| Formula | Symmetry | Case | Functional | Energy relative to the unstrained structure [meV atom⁻¹] | Shear stress τ [GPa] |
|---|---|---|---|---|---|
| As3 Cu1 Sn2 | Cc | under +3% shear between [100] and [010] | r2SCAN meta-GGA | 2.526 | 1.052 |